Calculated properties

With RPBE, we obtain for rhombohedral ZrTaC$_{2}$ (10$\bar{1}$4) (R$\bar{3}$m) (slab: large) a RPBE-calculated oxygen adsorption energy ΔE_O* of 0.166 eV.

With HSE06, we obtain for cubic Ba$_{3}$WO$_{6}$ (Fm$\bar{3}$m) a calculated direct band gap of 4.16 eV, a calculated fundamental gap including spin–orbit effects of 4.11 eV, a ρ$_{calc}$ of 6.67 g/cm^3 and an energy above the convex hull of competing phases of 102 meV atom⁻¹.